We ran r²SCAN on intermetallic MoNi2Pt6 (C2/m) and found that its L* is 88, its color coordinate a* is 1, its CIE b* is 3 and its chroma in the CIE L*a*b* colour space is 3. When thulium aluminum silicide (Tm2Al3Si2) (C2/m) is calculated with r²SCAN, the L* is 81, the color coordinate a* is 0.00, the CIE b* is 0.00 and the chroma in the CIE L*a*b* colour space is 0.00. We ran r²SCAN on intermetallic Y2PdCu (P2_1/m) and found that its L* is 78, its color coordinate a* is -2, its CIE b* is 12 and its chroma in the CIE L*a*b* colour space is 12. When La5Se5S (C2/m) is calculated with r2SCAN+rVV10, the L* is 44, the color coordinate a* is -11, the CIE b* is -3 and the chroma in the CIE L*a*b* colour space is 11. We ran r²SCAN on intermetallic Y4RuZn3 (Pmmm) and found that its L* is 76, its color coordinate a* is -2, its CIE b* is 1 and its chroma in the CIE L*a*b* colour space is 3. We ran r²SCAN on intermetallic La2Al7 (P-3m1) and found that its L* is 85, its color coordinate a* is -1, its CIE b* is 2 and its chroma in the CIE L*a*b* colour space is 2. When hafnium niobium antimonide (HfNbSb) (Pmmn) is calculated with r²SCAN, the L* is 78, the color coordinate a* is 0.00, the CIE b* is 1 and the chroma in the CIE L*a*b* colour space is 1. We ran r²SCAN on intermetallic Au3Zn2In2 (C2/m) and found that its L* is 88, its color coordinate a* is 1, its CIE b* is 5 and its chroma in the CIE L*a*b* colour space is 5. We ran r²SCAN on Ti3Pt2Si3 (Cmcm) and found that its L* is 76, its color coordinate a* is 2, its CIE b* is 2 and its chroma in the CIE L*a*b* colour space is 3. When intermetallic Nb6IrPt (Pm-3) is calculated with r²SCAN, the L* is 85, the color coordinate a* is -1, the CIE b* is 0.00 and the chroma in the CIE L*a*b* colour space is 1. When intermetallic Ca2AgSn2 (C2/m) is calculated with r²SCAN, the L* is 77, the color coordinate a* is 1, the CIE b* is 1 and the chroma in the CIE L*a*b* colour space is 2. We ran r²SCAN on NbPd2Pt4 (C2/m) and found that its L* is 84, its color coordinate a* is 0.00, its CIE b* is -1 and its chroma in the CIE L*a*b* colour space is 1. We ran r²SCAN on calcium rhodium arsenide (CaRh4As2) (P4_2/mnm) and found that its L* is 84, its color coordinate a* is -1, its CIE b* is 5 and its chroma in the CIE L*a*b* colour space is 5. When intermetallic MgAg3Au4 (I4/mmm) is calculated with r²SCAN, the L* is 90, the color coordinate a* is 4, the CIE b* is 12 and the chroma in the CIE L*a*b* colour space is 13. We ran r²SCAN on AgAu2Zn6 (C2/m) and found that its L* is 91, its color coordinate a* is 0.00, its CIE b* is 11 and its chroma in the CIE L*a*b* colour space is 11. We ran r²SCAN on intermetallic HfNb2Pd (P4mm) and found that its L* is 83, its color coordinate a* is 0.00, its CIE b* is 6 and its chroma in the CIE L*a*b* colour space is 6. We ran r²SCAN on YZr2NiCu2Al3 (Amm2) and found that its L* is 77, its color coordinate a* is 1, its CIE b* is 0.00 and its chroma in the CIE L*a*b* colour space is 1. When Pt2Cu5Ga (Pbam) is calculated with r²SCAN, the L* is 83, the color coordinate a* is 2, the CIE b* is 5 and the chroma in the CIE L*a*b* colour space is 5. We ran r²SCAN on intermetallic Ru2CrGa (Fm-3m) and found that its L* is 82, its color coordinate a* is -1, its CIE b* is -2 and its chroma in the CIE L*a*b* colour space is 2. We ran r²SCAN on intermetallic PdIn4Ga (I4_1/amd) and found that its L* is 90, its color coordinate a* is 0.00, its CIE b* is -2 and its chroma in the CIE L*a*b* colour space is 2. We ran r²SCAN on SrYCuSi3 (Fmmm) and found that its L* is 72, its color coordinate a* is -2, its CIE b* is 4 and its chroma in the CIE L*a*b* colour space is 5. When intermetallic Pd6Bi (R-3m) is calculated with r²SCAN, the L* is 81, the color coordinate a* is 2, the CIE b* is 4 and the chroma in the CIE L*a*b* colour space is 4. When intermetallic Sc2Zn15In2 (R-3m) is calculated with r²SCAN, the L* is 84, the color coordinate a* is 0.00, the CIE b* is -4 and the chroma in the CIE L*a*b* colour space is 4. When titanium zinc carbide (Ti3ZnC) (Cmcm) is calculated with r²SCAN, the L* is 73, the color coordinate a* is 1, the CIE b* is 2 and the chroma in the CIE L*a*b* colour space is 2. When niobium tungsten boride (Nb2WB2) (P4/mbm) is calculated with r²SCAN, the L* is 77, the color coordinate a* is 2, the CIE b* is 0.00 and the chroma in the CIE L*a*b* colour space is 2. We ran r²SCAN on intermetallic HfGa3 (Pm-3m) and found that its L* is 80, its color coordinate a* is 6, its CIE b* is -3 and its chroma in the CIE L*a*b* colour space is 6. When SiSe2F5 (C2/m) is calculated with r2SCAN+rVV10, the L* is 39, the color coordinate a* is -1, the CIE b* is -9 and the chroma in the CIE L*a*b* colour space is 9. When Ta8Co (I4/mmm) is calculated with r²SCAN, the L* is 81, the color coordinate a* is 2, the CIE b* is 4 and the chroma in the CIE L*a*b* colour space is 4. When GeTe (R-3m) is calculated with r2SCAN+rVV10, the L* is 77, the color coordinate a* is -3, the CIE b* is -3 and the chroma in the CIE L*a*b* colour space is 5. When intermetallic Pd3PtCu3 (R-3) is calculated with r²SCAN, the L* is 84, the color coordinate a* is 1, the CIE b* is 5 and the chroma in the CIE L*a*b* colour space is 5. We ran r²SCAN on intermetallic MgHfAuIn (P4mm) and found that its L* is 79, its color coordinate a* is 0.00, its CIE b* is -1 and its chroma in the CIE L*a*b* colour space is 1. When Y2Ir3CuGe4 (P-4m2) is calculated with r²SCAN, the L* is 75, the color coordinate a* is 5, the CIE b* is 11 and the chroma in the CIE L*a*b* colour space is 12.